Simulation summary

GGA-PBE run on Ge2TeSe, sheet finished: energy of mixing from GeSe and GeTe as such sheets = 6.878 meV/atom
PET-MAD-S 1.6 (machine-learned potential) run on Ge4Te3Se, isolated sheet (remark: doubtful: it relaxed to a cell whose proportions differ from the given one's by over 8%) finished: energy of mixing from GeSe and GeTe as such sheets = 8.359 meV/atom